DFT results

Q: What does rigid-ion Morse (force field) give for Sr3Zr2TiO9 (Cmmm)?
A: The volume is 13.6 Å³/atom.